HSE06 with spin-orbit coupling where it matters, over all directions run on ordered PbTe0.5Se0.5 in R-3m finished: average electron effective mass = 0.06 m_e
r2SCAN+rVV10 run on monolayer BiOCl on Al(111) finished: unrelaxed work of separation W_sep = 0.266 J m-2, interfacial spacing = 3.38 Å, WF of the contact = 4.12 eV, vacuum level shift on adding the 2D layer = 0.270 eV
r2SCAN+rVV10 with HSE06 band edges run on GaSe(0001) [P63/mmc] on rhombohedral Sb2Te3(0001) finished: E_v(GaSe) - E_v(Sb2Te3) = -0.650 eV, E_c(GaSe) - E_c(Sb2Te3) = 0.932 eV
r2SCAN+rVV10 with HSE06 band edges run on α-Pt2Si(101) deposited on orthorhombic Al2TiO5(010) (remark: this method failed a lab check: a barrier's change between two metals on one substrate) finished: n-type SBH = 1.04 eV, p-type SBH = 3.68 eV
r2SCAN+rVV10 run on tetragonal Ni2B(110)/cubic TiC(100) finished: work of separation = 3.47 J m-2, shortest film–substrate distance = 1.97 Å, Φ(Ni2B) − Φ(TiC) = 0.0696 eV
r2SCAN+rVV10 run on rutile IrO2(110)/β-Lu2Si2O7(010), fit 2 finished: shortest film–substrate distance = 2.12 Å, interface dipole (ID) = 1.17 eV
HSE06 + spin-orbit coupling run on Zn0.375Cd0.625Se/Zn0.3125Cd0.6875S0.75Te0.25 on InP(001) finished: E_c(Zn0.3125Cd0.6875S0.75Te0.25) - E_c(Zn0.375Cd0.625Se) = 0.0906 eV, E_v(Zn0.375Cd0.625Se) - E_v(Zn0.3125Cd0.6875S0.75Te0.25) = -0.0918 eV, calculated band gap of Zn0.375Cd0.625Se = 1.62 eV, calculated band gap of Zn0.3125Cd0.6875S0.75Te0.25 = 1.62 eV
r2SCAN+rVV10 run on body-centered tetragonal In(101)/orthorhombic BaAg2(011) finished: work of separation = 1.29 J m-2, shortest film–substrate distance = 2.79 Å, Φ(In) − Φ(BaAg2) = 1.65 eV
hybrid DFT (HSE06) run on ordered Mg0.5Hg0.5Se in Pmn21 finished: calculated direct band gap = 1.32 eV, calculated band gap including spin-orbit coupling = 1.26 eV
r2SCAN+rVV10 run on monoclinic Nb2O5(100)/rhombohedral CaPdF6(01-12) finished: work of separation = 0.937 J m-2, shortest film–substrate distance = 2.18 Å, interface dipole (ID) = -0.246 eV
r2SCAN+rVV10 run on tetragonal WSi2(110)/orthorhombic TiGe2(010) finished: work of separation = 2.50 J m-2, shortest film–substrate distance = 2.46 Å, Φ(WSi2) − Φ(TiGe2) = -0.318 eV
r2SCAN+rVV10 run on P-3m1 Ag2F(01-11) on I-4 Ni3P(110) finished: work of separation = 1.63 J m-2, shortest film–substrate distance = 2.06 Å, Φ(Ag2F) − Φ(Ni3P) = -0.222 eV
r2SCAN+rVV10 with HSE06 band edges run on P21/m MoTe2(001) on Cmce P(010) (remark: this method failed a lab check: a barrier's change between two metals on one substrate) finished: n-type SBH = 0.398 eV, p-type SBH = -0.00481 eV
DFT (r2SCAN) run on HfCuSi2 in P4/nmm, (111) slab finished: work function Φ = 4.46 eV
r2SCAN+rVV10 with HSE06 band edges run on fcc Pt(111) deposited on orthorhombic Ag2SO4(001) (remark: this method failed a lab check: a barrier's change between two metals on one substrate) finished: n-type SBH = 1.78 eV, p-type SBH = 1.38 eV
r2SCAN+rVV10 with HSE06 band edges run on orthorhombic GeAsSe(001) on ferroelectric orthorhombic ZrO2(100) finished: E_v(GeAsSe) - E_v(ZrO2) = 1.71 eV, E_c(GeAsSe) - E_c(ZrO2) = -1.51 eV
r2SCAN+rVV10 with HSE06 band edges run on orthorhombic InGaN2(100) [wurtzite (11-20)] on tetragonal Cu2ZnGeSe4(001) finished: E_v(InGaN2) - E_v(Cu2ZnGeSe4) = -0.177 eV, E_c(InGaN2) - E_c(Cu2ZnGeSe4) = 0.622 eV
r2SCAN+rVV10 run on fcc Pt(111)/cubic PrB6(111) finished: work of separation = 3.56 J m-2, shortest film–substrate distance = 2.15 Å, Φ(Pt) − Φ(PrB6) = 1.77 eV
r2SCAN+rVV10 with HSE06 band edges run on cubic Rb2S(111) on hexagonal WSe2(0001) finished: E_v(Rb2S) - E_v(WSe2) = 0.349 eV, E_c(Rb2S) - E_c(WSe2) = 1.89 eV
r2SCAN+rVV10 run on RbLaS2 in R-3m finished: net magnetic moment μ = 0.00 Bohr magnetons per atom
r2SCAN with HSE06 band edges run on film of Ru3Ir on amorphous ZrO2 (remark: a learned potential made the glass; doubtful) finished: p-type SBH = 3.32 eV
r2SCAN+rVV10 run on rhombohedral NaHoS2(10-14)/cubic Ge(100) finished: work of separation = 0.978 J m-2, shortest film–substrate distance = 2.44 Å, interface dipole (ID) = -1.42 eV
r2SCAN+rVV10 run on orthorhombic ZrSi(001)/rhombohedral Ge4As2Te7(0001) (remark: this method failed a lab check: work of separation) finished: work of separation = 1.14 J m-2
r2SCAN+rVV10 with HSE06 band edges run on P4/nmm PaAs2(001) on Aem2 Bi2TeO5(100) (remark: this method failed a lab check: a barrier's change between two metals on one substrate) finished: n-type SBH = 0.191 eV, p-type SBH = 2.90 eV